Computed values

Ce2TcNi3Si4 (cerium technetium nickel silicide) (P-4m2, No. 115); r2SCAN; N_5d(EF) of Ce in states/(eV·Ce atom) 0.38; N_4f(EF) of Ce in states/(eV·Ce atom) 1.12; N_4d(EF) of Tc in states/(eV·Tc atom) 0.50; N_3d(EF) of Ni in states/(eV·Ni atom) 0.20; N_3p(EF) of Si in states/(eV·Si atom) 0.15
Ba2Pd3Au intermetallic (R-3m, No. 166); r2SCAN; N_5d(EF) of Ba in states/(eV·Ba atom) 0.60; N_4d(EF) of Pd in states/(eV·Pd atom) 0.21; N_5d(EF) of Au in states/(eV·Au atom) 0.096